At the r²SCAN level, Pd2MnIn (space group Fm-3m) (remark: the magnetic order is undecided) shows a magnetization M of 1.11 μB/atom. At the r²SCAN level, Mn₂Ga₃ (space group P4/mmm, No. 123) shows a magnetization M of 0.00 μB/atom.